Crystal & Symmetry & Method & Remark & Formation energy from the elements [eV atom⁻¹] \\
\hline
Mg8LaSb6 & R-3 & DFT-LDA & doubtful: it includes the strain energy of another functional's geometry & -0.49 \\